Computed values

[DFT (r2SCAN)] (0 0 1) orthorhombic barium hydride surface, film thickness 7.8 Å (remark: doubtful: it includes the strain energy of another functional's geometry): surface energy = 0.51 J/m²
[revPBE] Si5Ge2Sn3 (R3m), P substituting for Si (site 3 of 5), 20% P (remark: doubtful): density of states within about 0.4 eV of the Fermi level = 0.164 states/eV per atom
[DFT-PBE] (11-20) rhombohedral ordered Cd0.5Hg0.5Te surface (R3m), film thickness 4.7 Å: electron affinity = 3.69 eV
[HSE06+D3(BJ)] rhombohedral AlO4ScZn (R3m), neutral missing oxygen atom (next to 1 Al and 3 Zn), -3% biaxial strain in the (0001) plane of the ordered structure, 28-atom supercell: computed widest gap near the Fermi level = 3.848 eV, computed gap between filled and empty levels = 3.848 eV